Computed values

## Sr2GeF8 [#12]
r2SCAN results
remark: elastically unstable
stiffness matrix element C46: 10.1 GPa

## GeTe2 [#43]
r²SCAN+rVV10 results
stiffness matrix element C11: 32.8 GPa
stiffness matrix element C12: 9.1 GPa
stiffness matrix element C13: 12.3 GPa
stiffness matrix element C22: 42.8 GPa
stiffness matrix element C23: 8.6 GPa
stiffness matrix element C33: 26.6 GPa

## Ti3PN2 [P63/mmc]
r2SCAN results
stiffness matrix element C11: 377 GPa
stiffness matrix element C12: 109 GPa
stiffness matrix element C13: 179 GPa
stiffness matrix element C33: 399 GPa
stiffness matrix element C44: 161 GPa

## La2Ga3Al [Fmmm]
r2SCAN results
stiffness matrix element C44: 55.4 GPa
stiffness matrix element C55: 62.3 GPa
stiffness matrix element C66: 55.6 GPa

## ZrNb2Al2 [#127]
r2SCAN results
stiffness matrix element C11: 278 GPa
stiffness matrix element C12: 60.8 GPa
stiffness matrix element C13: 99.3 GPa
stiffness matrix element C33: 229 GPa
stiffness matrix element C44: 109 GPa
stiffness matrix element C66: 101 GPa

## Mg14InAl [#123]
r2SCAN results
stiffness matrix element C11: 78.5 GPa
stiffness matrix element C12: 17.9 GPa
stiffness matrix element C13: 31.5 GPa
stiffness matrix element C33: 63.9 GPa
stiffness matrix element C44: 27.6 GPa
stiffness matrix element C66: 19.4 GPa

## C8H18N3OP [#2]
r²SCAN+rVV10 results
stiffness matrix element C11: 27.7 GPa
stiffness matrix element C12: 5.5 GPa
stiffness matrix element C13: 3.9 GPa
stiffness matrix element C22: 18.6 GPa
stiffness matrix element C23: 5.4 GPa
stiffness matrix element C33: 27.7 GPa

## Sr3Pt7Cu2 [#166]
r2SCAN results
stiffness matrix element C11: 224 GPa
stiffness matrix element C12: 105 GPa
stiffness matrix element C13: 90.2 GPa
stiffness matrix element C33: 226 GPa
stiffness matrix element C44: 49.6 GPa
stiffness matrix element C14: 7.3 GPa